Calculated properties

With r²SCAN, we obtain for PbOsSc2 (P4/mmm, No. 123) a shear modulus of elasticity of 38 GPa and an elastic modulus (E) of 101 GPa. Calculations on Pt3La2Ge (Pmm2, No. 25) with r²SCAN yield a shear modulus of elasticity of 18 GPa and an elastic modulus (E) of 50 GPa. With r²SCAN, we obtain for Ca5Ge2N6 (C2/c) a shear modulus of elasticity of 43 GPa and an elastic modulus (E) of 112 GPa. With GGA-PBEsol, we obtain for Sc4Zn (I4/mmm) a shear modulus of elasticity of 33 GPa and an elastic modulus (E) of 84 GPa.